Computed values

crystal  theory  remark  migration barrier of the pair of substitutional In and a vacancy on Rh sites (along [1-10]) [eV]  migration barrier of the pair of substitutional In and a vacancy on Rh sites (along [33-2]) [eV]
In migration along the fcc Rh Σ11 (113)[1-10] symmetric tilt GB  RPBE  the same calculation in r2SCAN missed its lab check  1.38  2.02